DFT results

Calculations on monoclinic CsCrF4 (C2/c) with r2SCAN+U yield a density ρ of 3.75 g/cm^3 and an energy relative to competing phases of 37 meV per atom.

With PBE, we obtain for K2NaTlSb2 (Ibam) a density ρ of 4.18 g/cm^3, an energy relative to competing phases of 7 meV per atom, an atomization energy per atom of 2.07 eV per atom and an electronic DOS g(E_F) of 0.07 per eV per atom.

Calculations on MnSiO3 (Pnma) with r2SCAN+U yield a density ρ of 5.04 g/cm^3 and an energy relative to competing phases of 203 meV per atom. Experimentally, MnSiO3 (rhodonite, triclinic, P-1) has a density of 3.72 g/cm³.

With r2SCAN, we obtain for orthorhombic Sc2Hf2ZrPt5 (Cmcm) a density ρ of 13.42 g/cm^3, an energy relative to competing phases of 17 meV per atom, an atomization energy per atom of 6.73 eV per atom and an electronic DOS g(E_F) of 0.60 per eV per atom.

Calculations on cubic Na3Bi with r2SCAN yield a density ρ of 4.20 g/cm^3, an energy relative to competing phases of 18 meV per atom and an atomization energy per atom of 1.87 eV per atom. Measurements on Na3Bi (P63/mmc) find a density of 3.7 g/cm³.

Calculations on tetragonal Gd2MgPb2 (P4/mbm) with r2SCAN yield a density ρ of 8.88 g/cm^3, an energy relative to competing phases of -13 meV per atom, an atomization energy per atom of 3.63 eV per atom and an electronic DOS g(E_F) of 0.27 per eV per atom.

Calculations on rhombohedral CeMg3Al3C3 (R-3m) with r2SCAN yield a density ρ of 3.50 g/cm^3, an energy relative to competing phases of 42 meV per atom, an atomization energy per atom of 4.48 eV per atom and an electronic DOS g(E_F) of 0.27 per eV per atom.

Calculations on TlBiF4 (P21) with r2SCAN yield a density ρ of 8.35 g/cm^3, an energy relative to competing phases of 11 meV per atom and an atomization energy per atom of 3.70 eV per atom.